DFT results

When zinc-blende AlP [F-43m] (+2.25% biaxial strain in the (001) plane) is calculated with RPBE, the total (electronic + ionic) dielectric constant is 10.5. In experiments on unstrained AlP (zincblende, F-43m), the static permittivity is 9.8. We ran PBE+D3(BJ) on beta-GaSe [P6_3/mmc, No. 194] (sheared by +3.38% between the [1-100] and [0001] axes) (remark: doubtful) and found that its total (electronic + ionic) dielectric constant is 10.2. When unstrained GaSe (hexagonal, P63/mmc) is measured, the static permittivity is 6.18 (along c). When wurtzite BN is calculated with DFT (LDA), the total (electronic + ionic) dielectric constant is 6.7. In experiments on BN (phase not stated), the static permittivity is 4.15 (283 K, at 1 MHz). We ran DFT (PBE) on cubic SnSrO3 (remark: doubtful) and found that its total (electronic + ionic) dielectric constant is 90.5. In experiments on SnSrO3 (perovskite, Pnma), the static permittivity is 18 (ceramic, 293 K, at 1 MHz). We ran DFT (PBEsol) on TaAlBa2O6 [P4/mmm, No. 123] (remark: doubtful) and found that its total (electronic + ionic) dielectric constant is 37.3. When half-Heusler PtTiGe is calculated with DFT (PBE), the total (electronic + ionic) dielectric constant is 24.9. When GeSiC2 [P-6m2] (-1% uniaxial strain along [0001]) is calculated with PBE+D3(BJ), the total (electronic + ionic) dielectric constant is 16.9. We ran DFT (r2SCAN) on ilmenite-type ZnSiO3 [R-3, No. 148] and found that its total (electronic + ionic) dielectric constant is 12.5.